| compound | symmetry | theory | remark | computed energy depth to which empty surface states extend into the bandgap [eV] |
|---|---|---|---|---|
| Ag4SnGe3P4H12I8Br4 | P1 | a search for surface states (r2SCAN) | a learned potential puts a cut that couldn't be used 0.07 J/m² lower | 0.14 |